GLLB-SC gives MgZnO2 (R3m) (remark: doubtful) a harmonic average of the effective mass of holes over crystal directions of 0.888 m_e.